| Compound | Space group | Case | Functional | Remark | Result |
|---|---|---|---|---|---|
| F6 Ga1 K2 Li1 | Fm-3m, no. 225 | at 10 gigapascals | vdW-DF3-opt2 | doubtful | hole conductivity effective mass (directional harmonic mean) 2.209 m0 |
| Ba1 La1 O6 Sr1 Ta1 | Cm, no. 8 | [001] axis strained by +3%, remaining dimensions unchanged | GGA-PBEsol | doubtful | hole conductivity effective mass (directional harmonic mean) 2.985 m0 |
| Ba2 O1 Te1 | P4/nmm, no. 129 | - | r²SCAN | - | hole conductivity effective mass (directional harmonic mean) 0.762 m0; median optical transition energy E_med 5.851 eV |
| hexagonal LiO | P63/mmc, no. 194 | uniaxially strained by +1.5% along [1-100] | GGA-PBEsol | doubtful | hole conductivity effective mass (directional harmonic mean) 2.275 m0 |